{"compound": "V4LiO10", "space_group": "No. 4", "system": "element: O", "method": "harmonic phonons (r2SCAN+U, with PBEsol+U's Born charges)", "minimum Γ-point optical phonon frequency using r2SCAN with a Hubbard U correction (imaginary modes negative) [cm⁻¹]": 59, "r2SCAN+U maximum zone-center phonon frequency without the nonanalytic correction [cm⁻¹]": 1048, "minimum phonon frequency over cell-doubling q-points calculated with r2SCAN+U (negative values indicate imaginary modes) [cm⁻¹]": 16, "wavenumber of the largest imaginary mode at the r²SCAN+U level (written as negative, 0 if absent) [cm⁻¹]": 0, "maximum phonon frequency (r2SCAN+U) [cm⁻¹]": 1091, "⟨ω_ph⟩ (r2SCAN+U) [cm⁻¹]": 402}
{"compound": "BiCu3Co4O12", "space_group": "Im-3", "method": "r2SCAN+U, harmonic", "minimum Γ-point optical phonon frequency using r2SCAN with a Hubbard U correction (imaginary modes negative) [cm⁻¹]": 87, "r2SCAN+U maximum zone-center phonon frequency without the nonanalytic correction [cm⁻¹]": 683, "minimum phonon frequency over cell-doubling q-points calculated with r2SCAN+U (negative values indicate imaginary modes) [cm⁻¹]": 76, "wavenumber of the largest imaginary mode at the r²SCAN+U level (written as negative, 0 if absent) [cm⁻¹]": 0, "maximum phonon frequency (r2SCAN+U) [cm⁻¹]": 690, "⟨ω_ph⟩ (r2SCAN+U) [cm⁻¹]": 407}
{"compound": "FeCuPb2Sr2O6", "space_group": "No. 30", "method": "harmonic phonons (r2SCAN+U, with PBEsol+U's Born charges)", "minimum Γ-point optical phonon frequency using r2SCAN with a Hubbard U correction (imaginary modes negative) [cm⁻¹]": 46, "r2SCAN+U maximum zone-center phonon frequency without the nonanalytic correction [cm⁻¹]": 721, "minimum phonon frequency over cell-doubling q-points calculated with r2SCAN+U (negative values indicate imaginary modes) [cm⁻¹]": 16, "wavenumber of the largest imaginary mode at the r²SCAN+U level (written as negative, 0 if absent) [cm⁻¹]": 0, "maximum phonon frequency (r2SCAN+U) [cm⁻¹]": 724, "⟨ω_ph⟩ (r2SCAN+U) [cm⁻¹]": 246}
{"compound": "Cu2Ba3O5", "space_group": "No. 71", "method": "harmonic phonons (r2SCAN+U, with PBEsol+U's Born charges)", "minimum Γ-point optical phonon frequency using r2SCAN with a Hubbard U correction (imaginary modes negative) [cm⁻¹]": 69, "r2SCAN+U maximum zone-center phonon frequency without the nonanalytic correction [cm⁻¹]": 498, "minimum phonon frequency over cell-doubling q-points calculated with r2SCAN+U (negative values indicate imaginary modes) [cm⁻¹]": 32, "wavenumber of the largest imaginary mode at the r²SCAN+U level (written as negative, 0 if absent) [cm⁻¹]": 0, "maximum phonon frequency (r2SCAN+U) [cm⁻¹]": 538, "⟨ω_ph⟩ (r2SCAN+U) [cm⁻¹]": 231}
{"compound": "VAgCaO4", "space_group": "No. 62", "method": "r2SCAN+U, harmonic", "minimum Γ-point optical phonon frequency using r2SCAN with a Hubbard U correction (imaginary modes negative) [cm⁻¹]": 24, "r2SCAN+U maximum zone-center phonon frequency without the nonanalytic correction [cm⁻¹]": 889, "minimum phonon frequency over cell-doubling q-points calculated with r2SCAN+U (negative values indicate imaginary modes) [cm⁻¹]": 29, "wavenumber of the largest imaginary mode at the r²SCAN+U level (written as negative, 0 if absent) [cm⁻¹]": 0, "maximum phonon frequency (r2SCAN+U) [cm⁻¹]": 914, "⟨ω_ph⟩ (r2SCAN+U) [cm⁻¹]": 332}